First-principles data

compound	symmetry	theory	K0 [GPa]
NaBa4B3N6	Im-3m	r²SCAN	68